Calculated properties

DFT-PBEsol predicts that the trigonal GaInP2 (11-20) surface (P3m1, no. 156) (slab thickness = 10.0 Å) has an ionization potential of 5.31 eV.
DFT-r2SCAN gives the orthorhombic In5P2Sb3 (100) surface (Imm2, no. 44) (slab thickness = 4.4 Å) an ionization potential of 5.22 eV.